Simulation summary

InGa$_{3}$As$_{2}$Sb$_{2}$ (space group Amm2), external pressure of 8 GPa; HSE06 hybrid DFT; calculated E$_{gap}$ 0.6 eV
HfSe (space group I4$_{1}$md); r2SCAN meta-GGA (remark: doubtful: the gap is so narrow that the bands may be crossed or inverted); calculated E$_{gap}$ 0.0 eV
Sn5S2Se2Te (space group R3m), on the lattice of Pb5S2Se2Te; HSE06 hybrid DFT; calculated E$_{gap}$ 0.3 eV
Al$_{5}$N$_{2}$PAs$_{2}$ (space group R3m), external pressure of 4 GPa; PBE0; calculated E$_{gap}$ 0.6 eV